Simulation summary

r2SCAN run on Gd4TiO4Se4 (No. 12) finished: bulk modulus = 78 GPa
r2SCAN run on Sc2Zr3Si3 (No. 193) finished: bulk modulus = 119 GPa
r2SCAN run on Na3InO3 (No. 62) finished: bulk modulus = 45 GPa
r2SCAN run on Na3LuF6 (Ia-3) finished: bulk modulus = 43 GPa
r2SCAN run on SrSm3Si4 (No. 63) finished: bulk modulus = 75 GPa
r2SCAN+rVV10 run on Sr5PtBi3 (No. 193) finished: bulk modulus = 35 GPa
r2SCAN+rVV10 run on CsYIr4Ge4 (P4/mmm) finished: bulk modulus = 73 GPa
r2SCAN run on CdSc4Hf(AsO4)6 (C2) finished: bulk modulus = 171 GPa